## NbNiAs, (100) film, about 9 Å thick
MS1 results
density of states within about 0.2 eV of the Fermi energy: 0.655 states/eV per atom